Computed values

Calculations on the reaction O-H* + MoO2Br2 → O-MoO2Br* + HBr on disordered RuO2 layer on Ru(0001), with 3.8 OH per nm² (a model of ruthenium's native oxide) (1.57 nm² cell) with r²SCAN+rVV10 (remark: one patch of a glass that a learned potential made) yield a H–Br separation at the saddle point for the bond that forms of 1.50 angstrom, a Mo–O separation at the saddle point for the bond that forms of 2.42 angstrom, a dTS(O–H) of the bond cleaved in the reaction of 1.60 angstrom, a minimum possible magnitude of the transition state's imaginary frequency of 133 1/cm and a ΔZPE‡ relative to the separated reactants of -0.12 eV.